DFT results

## NbRuRhAl, (110) film, approximately 8 Å thick, with Ti on the outermost Al sites
HSEsol results
computed VBM–CBM gap: 0.00 eV

## Sc₂PBi(112̄0) surface in R3m, d_slab = 5.6 Å
HSE06 results
computed VBM–CBM gap: 0.00 eV